Calculated properties

Task: estimate the r2SCAN + dilute-defect thermodynamics result for PtAl₂ [Fm-3m] (0.2 at.% excess Pt) (remark: this method missed its lab check on diffusion in compounds; a lower path may exist).
Answer: sum of effective vacancy formation energy and migration energy for diffusion via Pt vacancies at 300 °C 5.15 eV, effective activation energy for diffusion via the Al antisite-vacancy pair at 300 °C (formation + migration) 6.75 eV and effective activation energy for diffusion via the Pt antisite-vacancy pair at 300 °C (formation + migration) 4.60 eV

Task: estimate the HSE result for rhodium substituting for zirconium (Rh_Zr) in monoclinic ZrO₂ (net spin 1 μB at charge -4 and 0 μB at charge -5, in a metastable form at charge -5) (remark: one charge is never the lowest (negative U); it has rearranged away from the named sites).
Answer: total mass-weighted distortion ΔQ (-4/-5) 8.72 amu^½ Å and largest single-atom relaxation between charge states -4 and -5 0.76 Å